Computed values

- low-density a-InGaZnO4 (ρ = 5.53 g/cm³), O atom (bonded to 1 In and 2 Ga at 1.84 to 2.15 Å), defect-free, quenched sample 4: HSE06 on r²SCAN geometries (remark: such values missed their lab check; a learned potential made the glass) quadrupole coupling C_Q of ¹⁷O 5.46 MHz